{"compound": "Ca2(BO3)Cl", "space_group": "P21/c", "method": "r²SCAN", "closest B–O contact distance [Å]": 1.38, "closest Ca–O contact distance [Å]": 2.28, "closest Ca–Cl contact distance [Å]": 2.86}
{"compound": "NaClO4", "space_group": "Pnma", "method": "r²SCAN", "closest Cl–O contact distance [Å]": 1.44, "closest Na–O contact distance [Å]": 2.44}
{"compound": "Mg3RhPd", "space_group": "Cmcm", "method": "r²SCAN", "closest Mg–Rh contact distance [Å]": 2.64, "closest Mg–Pd contact distance [Å]": 2.66}
{"compound": "LiFeBO3", "space_group": "P1", "method": "r2SCAN+U", "closest B–O contact distance [Å]": 1.37, "closest Li–O contact distance [Å]": 1.94, "closest Fe–O contact distance [Å]": 2.01}
{"compound": "HfZr3Co2", "space_group": "Fmm2", "method": "r²SCAN", "closest Hf–Co contact distance [Å]": 2.70, "closest Zr–Co contact distance [Å]": 2.70}
{"compound": "BaRhIrGe2", "space_group": "I-4m2", "method": "r²SCAN", "closest Ir–Ge contact distance [Å]": 2.44, "closest Rh–Ge contact distance [Å]": 2.44, "closest Ba–Ge contact distance [Å]": 3.46}
{"compound": "FeAlTiO5 (iron aluminum titanium oxide)", "space_group": "Cmc2_1", "method": "r2SCAN+U", "closest Ti–O contact distance [Å]": 1.82, "closest Al–O contact distance [Å]": 1.83, "closest Fe–O contact distance [Å]": 1.91}
{"compound": "Ba3FeUSe6 (barium iron uranium selenide)", "space_group": "R-3c", "method": "r2SCAN+rVV10", "closest Fe–Se contact distance [Å]": 2.66, "closest U–Se contact distance [Å]": 2.84, "closest Ba–Se contact distance [Å]": 3.28}
{"compound": "CaVAsO6", "space_group": "P-31c", "method": "r²SCAN", "closest As–O contact distance [Å]": 1.83, "closest V–O contact distance [Å]": 1.87, "closest Ca–O contact distance [Å]": 2.38}
{"compound": "LaRuIrP2 (lanthanum ruthenium iridium phosphide)", "space_group": "P4/nmm", "method": "r²SCAN", "closest Ir–P contact distance [Å]": 2.37, "closest Ru–P contact distance [Å]": 2.42, "closest La–P contact distance [Å]": 3.11}
{"compound": "PtBi2Te (platinum bismuth telluride)", "space_group": "Pnma", "method": "r2SCAN+rVV10", "closest Pt–Te contact distance [Å]": 2.69, "closest Pt–Bi contact distance [Å]": 2.85}
{"compound": "Ca2Te2O7", "space_group": "Cm", "method": "r²SCAN", "closest Te–O contact distance [Å]": 1.84, "closest Ca–O contact distance [Å]": 2.29}
{"compound": "Y5Au4In", "space_group": "P4/mmm", "method": "r²SCAN", "closest Y–Au contact distance [Å]": 3.07, "closest Y–In contact distance [Å]": 3.27}
{"compound": "C24H34O14", "space_group": "P-1", "method": "r2SCAN+rVV10", "closest H–O contact distance [Å]": 0.97, "closest C–H contact distance [Å]": 1.09, "closest C–O contact distance [Å]": 1.22, "dNN(C–C) [Å]": 1.40}
{"compound": "NiAs-type VP", "method": "r²SCAN", "closest V–P contact distance [Å]": 2.42}
{"compound": "Co3Be2Ge (cobalt beryllium germanide)", "space_group": "P-3m1", "method": "r²SCAN", "closest Co–Be contact distance [Å]": 2.21, "closest Co–Ge contact distance [Å]": 2.32}